Simulation summary

pristine ruthenium (0001) substrate, surface Ru atom (bonded to 9 Ru, and to C and Ru of the adsorbate; level with the adsorbate-free surface's top heavy atom) beside reacted Ru(EtCp)2 (rearranged), coverage 0.99 per nm²; PBEsol ΔSCF on r2SCAN+rVV10 geometries (remark: its lab check passed, but had no case like this; other products may be lower); Ru 3d5/2 binding energy (referenced to the Fermi level, calibrated to one measured line): 279.80 eV; Ru 3d5/2 binding energy shift relative to the substrate peak: -0.20 eV